First-principles data

compound	symmetry	functional	nearest neighbours (Ru–Ga) [Å]	nearest neighbours (Rh–Ga) [Å]
Ru₃RhGa₄	Pmmm, no. 47	r2SCAN meta-GGA	2.58	2.60